Formula	Space group	Case	Theory	Remark	Result
4H-SiC	P63mc	P on Si's site next to a vacancy of Si, 4H polytype, charge -1, spin 1, on the hexagonal site of Si and the quasi-cubic site of Si, about Cs symmetry, nucleus: Si with 4 C at 1.82 to 1.90 Å, 1.82 Å from the atom with the most spin, mean of 2 alike	HSE06 hybrid DFT	the isotropic part lacks core polarization	²⁹Si HFC Axx (principal value of smallest magnitude) 14.0 MHz; median-magnitude eigenvalue of A(²⁹Si) 14.2 MHz; ²⁹Si HF tensor principal value Aii (largest in magnitude) 14.5 MHz
gas-phase reaction InMe2(nPr) → InMe2 + nPr	-	-	a collision-limit estimate on ωB97M-V//PBE0-D3(BJ)	not checked against measurements	log10 of an upper bound on the high-pressure rate constant in s⁻¹ at 200 °C -8.3; log10 of an upper bound on the high-pressure rate constant in s⁻¹ at 300 °C -3.4; log10 of an upper bound on the high-pressure rate constant in s⁻¹ at 400 °C 0.0
the gas-phase dissociation Al(OiPr) → Al + OiPr	-	-	B2GP-PLYP-D3(BJ)//ωB97X-D3(BJ)	not checked against measurements	bond dissociation energy D_0 5.14 eV
low-density amorphous InGaZnO4 (5.53 g/cm³)	-	In atom (bonded to 5 O at 2.09 to 2.24 Å), defect-free, quenched sample 2	r2SCAN with semicore states	such values missed their lab check, which had only other elements; a learned potential made the glass	QCC C_Q for In-115 -236 MHz
an isolated pair of neutral Cl and Ni atoms	-	lowest electronic state found, relative to the separate atoms	scalar-relativistic CCSD(T)	not checked against measurements	E_int at R = 0.5 Å 910.9 eV; E_int at R = 0.6 Å 510.9 eV; E_int at R = 0.7 Å 277.5 eV; E_int at R = 0.8 Å 156.1 eV; E_int at R = 0.9 Å 92.17 eV; E_int at R = 1 Å 56.69 eV
TiCl3* decomposition to TiCl2* + Cl* on the Si termination of C49-TiSi2(021) in the a < c < b cell setting	-	-	rev-vdW-DF2	this method puts whole depositions too far uphill; the surface itself rearranges	energy change of the surface reaction, each species adsorbed on its own -0.18 eV
Si(100)-(2×1), with one H on each dimer atom	-	reaction Si-H* + GaEt3 → Si-GaEt2* + C2H6 (ligand exchange on a hydrogen-ended surface), 1.18 nm² cell	HSE06-D3(BJ)//r2SCAN+rVV10 with a ωB97M-V cluster correction	not checked against measurements	reactant adsorption energy (negative if bound) -0.72 eV; reaction energy from separated reactants to separated products -1.09 eV; relative energy of the adsorbed product state before desorption (separated reactants = 0) -1.35 eV; desorption energy of the gas-phase product 0.26 eV
free pair of neutral helium and cadmium atoms	-	lowest electronic state found, relative to the separate atoms	scalar-relativistic PBE0	not checked against measurements	E_int at R = 0.3 Å 847.8 eV; E_int at R = 0.35 Å 585.2 eV; E_int at R = 0.4 Å 412.3 eV; E_int at R = 0.45 Å 297.1 eV; E_int at R = 0.5 Å 219.1 eV; E_int at R = 0.6 Å 127.0 eV
gas-phase oxidative addition RhCp + CH3CH2I → Rh(C2H5)CpI	-	-	ωB97M-V//ωB97X-D3(BJ)	this method missed its lab check on activation energies; backside and radical paths weren't searched	activation enthalpy at 298 K relative to the separated reactants on the triplet surface -41.4 kJ/mol
t-phase ZrO2 (space group P42/nmc) with 6.25 cation% Lu and 6.25 cation% Ta	-	stress-free, one quasi-random Zr28Lu2Ta2O64 cell	GGA-PBEsol	the same calculation in r2SCAN+rVV10 missed its lab check	energy relative to the polar orthorhombic Pca2_1 phase 24.5 meV per formula unit
polar orthorhombic (Pca21) HfO2 with Ce on 9.38% of the cation sites	-	stress-free, one quasi-random Hf29Ce3O64 cell, single domain, axis 1 the long one and 3 along the polarization as counted from fluorite	r2SCAN+rVV10	not checked against measurements	elastic stiffness coefficient c11 (Voigt notation) 385 GPa; elastic stiffness coefficient c22 (Voigt notation) 403 GPa; elastic stiffness coefficient c33 (Voigt notation) 393 GPa; elastic stiffness coefficient c23 (Voigt notation) 138 GPa; elastic stiffness coefficient c13 (Voigt notation) 122 GPa; elastic stiffness coefficient c12 (Voigt notation) 154 GPa
unsupported 6-cation-layer Hf0.5Zr0.5O2 (100) slab cleaved from the antipolar Pbca phase	-	indexed on a 10.0 × 5.2 × 5.1 Å cell, Hf and Zr in alternate planes, with 1 × (O replaced by NH) on each face per 27 Å² cell	r2SCAN+rVV10	not checked against measurements	interlayer relaxation between cation layers 1 and 2 relative to the bulk (numbered from the surface, averaged over both faces) 9.4 %; interlayer relaxation between cation layers 2 and 3 relative to the bulk (numbered from the surface, averaged over both faces) -0.3 %; interlayer relaxation between cation layers 3 and 4 relative to the bulk (numbered from the surface, averaged over both faces) 0.4 %
Sb_Ga in free-standing monolayer GaSe	-	-	rev-vdW-DF2	such values missed their lab check	E(0/−) - E_VBM 1.93 eV; E_CBM - E(0/−) -0.06 eV; vacuum-aligned ε(0/-1) -4.09 eV; E(−/2−) - E_VBM 2.59 eV; E_CBM - E(−/2−) -0.72 eV; vacuum-aligned ε(-1/-2) -3.43 eV
Ru	P63/mmc	Be on Ru's site at the top of the slip by 1/3[-12-10] on (10-10)	r2SCAN meta-GGA	-	QTAIM charge of Be in the site adjacent to the fault plane 1.37 e; nearest-neighbour distance of Be at the site closest to the fault plane 2.576 Å; Bader charge on Be in the bulk-like region far from the fault 1.41 e; Be nearest-neighbour distance far from the fault plane 2.627 Å; relaxation volume far from the fault -2.9 Å^3
Cl on N's site in a stack of amorphous HfO2 between TiN(001) electrodes with 5.2 more O per nm²	-	in the electrode's outer plane at interface 1, at a site bonded to 1 Hf + 5 Ti, 8.6×10¹³ per cm²	GGA-PBEsol	one site in one model; includes another atom's leaving its site; not checked against measurements	defect formation energy for electrons exchanged with the electrode Fermi level, with respect to Cl2 and N2 molecules 0.52 eV
a-HfO2 with an OH site density of 6.7 sites/nm²	-	reaction O-H* + HfCp(NMe2)3 → O-Hf(C5H5)(NMe2)2* + HNMe2 (HfCp(NMe2)3 = (cyclopentadienyl)tris(dimethylamido)hafnium) at a full inhibitor layer of butanethiol (bound by BuSH + OH* → C4H9S* + H2O; 3.3 per nm²), less one molecule per cell,, 1.19 nm² cell	r2SCAN+rVV10	not checked against measurements; one patch of a glass that a learned potential made; the separated products may be too high	reaction energy from the separated reactants to the separated products -1.36 eV
clean (0001) face of Al2O3 in the alpha phase	-	C atom (in C4H12NSi; bonded to 3 H and Si; one of 2 alike) of reacted SiMe2(NMe2)2 (split into C4H12NSi (on Al and O) and C2H6N (on Al)), coverage 0.73 per nm²	r2SCAN ΔSCF on r2SCAN+rVV10 geometries	its lab check passed, but had no case like this; other products may be lower	EB(C 1s) (adsorbate-free surface E_vac = 0, calibrated to one experimental line) 289.04 eV
interstitial O near the interface of amorphous Al2O3 on amorphous InGa3Zn2O8	-	2.9 Å into the amorphous Al2O3 from interface 2, bonded to 2 O at charge +2, bonded to 3 Al at charge -2	r2SCAN meta-GGA	one site in one model; the same calculation in HSE06 missed its lab check	effective correlation energy U (negative for negative-U behavior), charge state +1 1.07 eV; effective correlation energy U (negative for negative-U behavior), charge state 0 0.57 eV; effective correlation energy U (negative for negative-U behavior), charge state -1 0.24 eV
reaction Al(CH3)I* → AlI* + CH3* on γ-TiAl(110)	-	-	non-spin-polarized r2SCAN+rVV10//rev-vdW-DF2	the same calculation in rev-vdW-DF2 missed its lab check; these minima needn't be the lowest	forward reaction barrier relative to the local minimum directly before the TS 0.410 eV; reverse barrier from the local minimum just after the transition state 0.043 eV
gas-phase adduct of RhCl(CO)2 with SiH4 preceding the silylation step that forms Rh(SiH3)(CO)2 and HCl	-	singlet	PW6B95-D3(BJ)//ωB97X-D3(BJ)	not checked against measurements	relative enthalpy at 298 K (vs. separated reactants) -71.2 kJ/mol
gas-phase dissociative ionization e⁻ + AsCl2(NEtMe) → AsCl2 + NEtMe⁺ (rearranged) + 2 e⁻	-	-	r2SCAN-D4//ωB97X-D3(BJ)	not checked against measurements	reaction threshold energy from thermochemistry at 0 K 7.68 eV
ZrO2:Ge (Pca2₁, Ge on 3.12% of cation sites)	-	stress-free, one quasi-random Zr31GeO64 cell	r2SCAN meta-GGA	not checked against measurements	arithmetic mean of the Voigt and Reuss bulk moduli 194 GPa; isotropic aggregate shear modulus, (GV + GR)/2 99 GPa
bare m-ZrO2(-111) surface	-	ordered monolayer of the phosphonic acid C12H27O3P (R-PO(OH)2 → RPO3H* + H*, R = dodecyl, H* on a surface anion), 4.51 molecules per nm², 2 per cell	rev-vdW-DF2	not checked against measurements; a proton has passed between the heads, so the equation gives their average form	reaction energy per molecule relative to the uncoated surface and gas-phase molecules (negative = favorable) -3.39 eV; monolayer formation energy per unit area from the uncoated surface and the gas (negative if favourable) -15.3 eV/nm²
Li3Zn2Sn4	P63/mmc	r2SCAN structure	r2SCAN + Boltzmann transport with a constant relaxation time	this method missed its lab check on Hall coefficients for a constant mean free path	low-field Hall coefficient R0 for H ∥ a at T = 295 K 16.1 ×10⁻¹⁰ m³/C; initial slope dρ_H/dB of the ordinary Hall resistivity at 295 K for B ∥ c (negative if electron-like) 14.4 ×10⁻¹⁰ m³/C; directionally averaged low-field Hall coefficient R0 at T = 295 K 15.5 ×10⁻¹⁰ m³/C